Calculated properties

bare CoSi2(111), ending in a Si-Co-Si trilayer, surface Si atom (bonded to 3 Co and 3 Si, and to Cl and Mo of the adsorbate; 0.1 Å below the adsorbate-free surface's top heavy atom) beside intact adsorbed MoOCl4, coverage 0.91 per nm² by RPBE ΔSCF on r2SCAN+rVV10 geometries (remark: its lab check passed, but had no case like this; partly dissociated, with a bond stretched by over 18%; at best metastable, as a reacted form is lower) → Si 2p3/2 binding energy (referenced to the Fermi level, calibrated to one measured line) 99.41 eV, silicon 2p3/2 core-electron binding energy shift (ΔCEBE) from the same level in the substrate -0.09 eV
β-Si3N4(10-10) with 4.5 NH2 and 4.5 NH per nm², Si atom (bonded to 4 Cl, and to 2 N of the surface) of intact adsorbed SiCl4, coverage 0.76 per nm² by PBEsol ΔSCF on r2SCAN+rVV10 geometries (remark: its lab check passed, but had no case like this) → BE(Si 2p3/2) relative to E_vac of the surface prior to adsorption (single-line experimental calibration) 106.66 eV, silicon 2p3/2 core-electron binding energy shift (ΔCEBE) from the same level in the substrate 1.21 eV
Pt(111) surface with a 1/4 ML (2×2) oxygen overlayer in fcc hollow sites, Si atom (in C3H9Si; bonded to 3 C, and to O of the surface) of reacted SiMe3Cl (split into C3H9Si (on O) and Cl (on Pt)), adsorption density 0.94 nm⁻² by RPBE ΔSCF on r2SCAN+rVV10 geometries (remark: its lab check passed, but had no case like this; other products may be lower) → Si 2p3/2 binding energy (referenced to the Fermi level, calibrated to one measured line) 100.06 eV
Si(111)-2×2 with adatoms plus rest atoms, clean, surface Si atom (bonded to 3 Si, and to S of the adsorbate; 0.2 Å above the adsorbate-free surface's top heavy atom) beside reacted H2S (split into SH (on Si) and H (on Si)), adsorption density 0.65 nm⁻² by r2SCAN ΔSCF on r2SCAN+rVV10 geometries (remark: its lab check passed, but had no case like this; the real surface's full reconstruction is left out; other products may be lower) → BE(Si 2p3/2) relative to E_vac of the surface prior to adsorption (single-line experimental calibration) 104.86 eV, silicon 2p3/2 core-electron binding energy shift (ΔCEBE) from the same level in the substrate 0.78 eV, initial-state contribution to the Si 2p3/2 core-level shift relative to the substrate peak 0.80 eV, Si 2p3/2 XPS shift due to final-state effects, measured from the substrate's own peak -0.02 eV
amorphous HfO2 with 6.7 F atoms/nm², Si atom (bonded to N and 3 C; one of 2 alike) of intact adsorbed SiMe3(NHSiMe3), adsorption density 0.84 nm⁻² by HSE06 ΔSCF on r2SCAN+rVV10 geometries (remark: its lab check passed, but had no case like this; one small patch, and a learned potential made the glass; the surface is metastable, as it has a lower form) → BE(Si 2p3/2) relative to E_vac of the surface prior to adsorption (single-line experimental calibration) 106.37 eV
(2×1)-reconstructed Si0.5Ge0.5(100) with each dimer atom capped by a single H, surface Si atom (bonded to Si and 2 Ge, and to Ga of the adsorbate; level with the adsorbate-free surface's top heavy atom) beside the adsorbed product of the step Si-H* + GaMe3 → Si-GaMe2* + CH4, adsorption density 0.82 nm⁻² by r2SCAN ΔSCF on r2SCAN+rVV10 geometries (remark: its lab check passed, but had no case like this; one random arrangement of the alloy; the product may have lower forms) → BE(Si 2p3/2) relative to E_vac of the surface prior to adsorption (single-line experimental calibration) 103.76 eV, silicon 2p3/2 core-electron binding energy shift (ΔCEBE) from the same level in the substrate -0.19 eV, initial-state contribution to the Si 2p3/2 core-level shift relative to the substrate peak -0.25 eV, Si 2p3/2 XPS shift due to final-state effects, measured from the substrate's own peak 0.06 eV
ZrO2(-111) (monoclinic, clean surface), Si atom (bonded to 3 Cl and Si) of intact adsorbed Si2Cl6, adsorption density 0.75 nm⁻² by PBEsol ΔSCF on r2SCAN+rVV10 geometries (remark: its lab check passed, but had no case like this; at best metastable, as a reacted form is lower) → BE(Si 2p3/2) relative to E_vac of the surface prior to adsorption (single-line experimental calibration) 107.38 eV
bare TiN(100), Si atom (in C4H13N2Si; bonded to H and 2 N, and to Ti of the surface) of the adsorbed product of the step SiH(NMe2)3 → SiH(NMe2)2* + NMe2*, coverage 0.86 per nm² by r2SCAN ΔSCF on r2SCAN+rVV10 geometries (remark: its lab check passed, but had no case like this; the program warned about the relaxation's electronic state; the product may have lower forms; the hole is probably overscreened in this small cell) → Si 2p3/2 binding energy (referenced to the Fermi level, calibrated to one measured line) 100.27 eV
bare 4H-SiC(11-20), Si atom (bonded to 3 C and N) of intact adsorbed SiMe3(NMe2), coverage 0.93 per nm² by r2SCAN ΔSCF on r2SCAN+rVV10 geometries (remark: its lab check passed, but had no case like this; at best metastable, as a reacted form is lower) → BE(Si 2p3/2) relative to E_vac of the surface prior to adsorption (single-line experimental calibration) 106.79 eV, silicon 2p3/2 core-electron binding energy shift (ΔCEBE) from the same level in the substrate 1.25 eV, initial-state contribution to the Si 2p3/2 core-level shift relative to the substrate peak 0.33 eV, Si 2p3/2 XPS shift due to final-state effects, measured from the substrate's own peak 0.92 eV
hydroxylated (1-102)-oriented α-Al2O3 slab with 4.1 singly coordinated and 4.1 bridging OH groups per nm², Si atom (in ClH2Si; bonded to 2 H and Cl, and to O of the surface) of reacted SiH2Cl2 (split into ClH2Si (on O) and Cl (on Al)), adsorption density 0.82 nm⁻² by r2SCAN ΔSCF on r2SCAN+rVV10 geometries (remark: its lab check passed, but had no case like this; other products may be lower) → BE(Si 2p3/2) relative to E_vac of the surface prior to adsorption (single-line experimental calibration) 108.21 eV
Ge(100)-(2×1) with one OH and one H coadsorbed on each dimer in a non-alternating arrangement along the row, Si atom (in C4H12NSi; bonded to 2 H and N, and to O of the surface) of the adsorbed product of the step O-H* + SiH2(NEt2)2 → O-SiH2(NEt2)* + HNEt2, adsorption density 0.78 nm⁻² by r2SCAN ΔSCF on r2SCAN+rVV10 geometries (remark: its lab check passed, but had no case like this; the product may have lower forms) → BE(Si 2p3/2) relative to E_vac of the surface prior to adsorption (single-line experimental calibration) 105.87 eV
pristine W(110), Si atom (bonded to H, and to 3 W of the surface) of intact adsorbed Si2H6, adsorption density 0.88 nm⁻² by PBEsol ΔSCF on r2SCAN+rVV10 geometries (remark: its lab check passed, but had no case like this; partly dissociated, with a bond stretched by over 18%; at best metastable, as a reacted form is lower) → Si 2p3/2 binding energy (referenced to the Fermi level, calibrated to one measured line) 100.03 eV